{"compound": "Si(100)-(2×1) with two F atoms per dimer, one at each end", "system": "surface Si atom (bonded to 2 Si, and to C and Ga of the adsorbate; 1.2 Å below the adsorbate-free surface's top heavy atom) beside reacted GaMe3 (split into C2H6Ga (on Si) and CH3 (on Si)), adsorbed at an areal density of 0.85/nm²", "method": "HSE06 ΔSCF on r²SCAN+rVV10 geometries", "remark": "its lab check passed, but had no case like this; other products may be lower", "Si 2p3/2 XPS peak position on a binding-energy scale zeroed at the adsorbate-free surface's vacuum level and calibrated with one measured line [eV]": 105.31, "XPS chemical shift of Si 2p3/2 from the substrate component [eV]": -0.41}
{"compound": "NH2/NH-terminated β-Si3N4(10-10) with 4.5 NH2 nm⁻² and 4.5 NH nm⁻²", "system": "surface Si atom (bonded to 3 N, and to O of the adsorbate; 1.8 Å below the adsorbate-free surface's top heavy atom) beside reacted atomic O (turned into H2NO (with NH2 from the slab, on Si)), adsorbed at an areal density of 0.76/nm²", "method": "HSE06 ΔSCF on r²SCAN+rVV10 geometries", "remark": "its lab check passed, but had no case like this; other products may be lower", "Si 2p3/2 XPS peak position on a binding-energy scale zeroed at the adsorbate-free surface's vacuum level and calibrated with one measured line [eV]": 105.92, "XPS chemical shift of Si 2p3/2 from the substrate component [eV]": 0.33}
{"compound": "clean m-HfO2(-111)", "system": "Si atom (in C6H16NSi; bonded to 2 H and N, and to O of the surface) of reacted SiH3(NiPr2) (split into C6H16NSi (on O) and H (on Hf)), adsorbed at an areal density of 0.76/nm²", "method": "r²SCAN ΔSCF on r²SCAN+rVV10 geometries", "remark": "its lab check passed, but had no case like this; other products may be lower", "Si 2p3/2 XPS peak position on a binding-energy scale zeroed at the adsorbate-free surface's vacuum level and calibrated with one measured line [eV]": 106.64}
{"compound": "hydroxyl-covered (0001) face of alpha-Al2O3 bearing 15.3 bridged OH groups per square nanometre", "system": "Si atom (bonded to 2 F, and to O of the surface) of intact adsorbed SiF2, adsorbed at an areal density of 0.73/nm²", "method": "r²SCAN ΔSCF on r²SCAN+rVV10 geometries", "remark": "its lab check passed, but had no case like this", "Si 2p3/2 XPS peak position on a binding-energy scale zeroed at the adsorbate-free surface's vacuum level and calibrated with one measured line [eV]": 106.18}
{"compound": "dried amorphous SiO2, with strained, exposed Si and 1.4 free OH per nm²", "method": "r²SCAN ΔSCF on r²SCAN+rVV10 geometries", "remark": "its lab check passed, but had no case like this; one small patch, and a learned potential made the glass; the surface is metastable, as it has a lower form", "Si 2p3/2 core-level binding energy of an interior atom about 5 Å below the surface (relative to vacuum, calibrated against one experimental peak) [eV]": 108.81, "O 1s core-level binding energy of an interior atom about 5 Å below the surface (relative to vacuum, calibrated against one experimental peak) [eV]": 538.17}
{"compound": "TiSi2(001) (Strukturbericht C54, clean surface)", "system": "surface Si atom (bonded to 2 Si and 4 Ti, and to Ta of the adsorbate; 0.1 Å below the adsorbate-free surface's top heavy atom) beside reacted Ta(NMe2)5 (split into C8H24N4Ta (on Si and Ti) and C2H6N (on Ti)), adsorbed at an areal density of 0.64/nm²", "method": "PBEsol ΔSCF on r²SCAN+rVV10 geometries", "remark": "its lab check passed, but had no case like this; the thin slab distorts; the surface is metastable, as it has a lower form; other products may be lower", "binding energy of the Si 2p3/2 photoemission line (zero at the Fermi level, calibrated using one measured line) [eV]": 99.05, "XPS chemical shift of Si 2p3/2 from the substrate component [eV]": -0.11}
{"compound": "CoSi2(111) without adsorbates, its outer trilayer consisting of one Co plane between two Si planes", "system": "surface Si atom (bonded to H, 3 Co and 2 Si; level with the adsorbate-free surface's top heavy atom) beside reacted trisilylamine (split into H7NSi3 (on Co and Si), H (on Co) and H (on Co and Si)), adsorbed at an areal density of 0.91/nm²", "method": "PBEsol ΔSCF on r²SCAN+rVV10 geometries", "remark": "its lab check passed, but had no case like this; other products may be lower", "binding energy of the Si 2p3/2 photoemission line (zero at the Fermi level, calibrated using one measured line) [eV]": 99.38, "XPS chemical shift of Si 2p3/2 from the substrate component [eV]": -0.19}
{"compound": "clean NiAl(110) slab", "system": "Si atom (in Cl3Si; bonded to 3 Cl, and to Ni of the surface) of reacted SiCl4 (split into Cl3Si (on Al and Ni) and Cl (on Al and Ni)), adsorbed at an areal density of 1.08/nm²", "method": "r²SCAN ΔSCF on r²SCAN+rVV10 geometries", "remark": "its lab check passed, but had no case like this; other products may be lower", "binding energy of the Si 2p3/2 photoemission line (zero at the Fermi level, calibrated using one measured line) [eV]": 101.62}
{"compound": "bare Co(0001) surface", "system": "Si atom (in H4Si2; bonded to 2 H and Si, and to 3 Co of the surface; one of 2 alike) of reacted Si2H6 (split into H4Si2 (on Co) and 2 × H (on Co)), adsorbed at an areal density of 1.19/nm²", "method": "PBEsol ΔSCF on r²SCAN+rVV10 geometries", "remark": "its lab check passed, but had no case like this; other products may be lower", "binding energy of the Si 2p3/2 photoemission line (zero at the Fermi level, calibrated using one measured line) [eV]": 99.50}
{"compound": "amorphous InGaZnO4 with 6.9 OH per nm²", "system": "Si atom (bonded to H and 3 N, and to O of the surface) of intact adsorbed SiH(NMe2)3, coverage 0.86 per nm²", "method": "r²SCAN ΔSCF on r²SCAN+rVV10 geometries", "remark": "its lab check passed, but had no case like this; one small patch, and a learned potential made the glass; the surface is metastable, as it has a lower form; at best metastable, as a reacted form is lower", "Si 2p3/2 XPS peak position on a binding-energy scale zeroed at the adsorbate-free surface's vacuum level and calibrated with one measured line [eV]": 106.07}
{"compound": "bare Mo(110) surface", "system": "Si atom (bonded to N and 3 C) of intact adsorbed SiMe3(NMe2), adsorbed at an areal density of 0.89/nm²", "method": "RPBE ΔSCF on r²SCAN+rVV10 geometries", "remark": "its lab check passed, but had no case like this; at best metastable, as a reacted form is lower; the hole is probably overscreened in this small cell", "binding energy of the Si 2p3/2 photoemission line (zero at the Fermi level, calibrated using one measured line) [eV]": 101.39}
{"compound": "Ru(0001) surface with a 1/4 ML p(2×2) oxygen adlayer in hcp hollow sites", "system": "Si atom (bonded to 3 H and N; Si-N 1.74 Å; one of 2 alike) of intact adsorbed trisilylamine, adsorbed at an areal density of 0.99/nm²", "method": "r²SCAN ΔSCF on r²SCAN+rVV10 geometries", "remark": "its lab check passed, but had no case like this; at best metastable, as a reacted form is lower", "binding energy of the Si 2p3/2 photoemission line (zero at the Fermi level, calibrated using one measured line) [eV]": 101.13}